First-principles data

Formula  Theory  Remark  Harmonic ΔG_ads at 200 °C, 10 Pa [eV]  Harmonic ΔG_ads at 300 °C, 10 Pa [eV]  Harmonic ΔG_ads at 400 °C, 10 Pa [eV]
PF3 on Si-terminated hexagonal MoSi2(10-11)  r²SCAN+rVV10//rev-vdW-DF2  the same calculation in rev-vdW-DF2 missed its lab check on binding energies  -0.06  0.20  0.45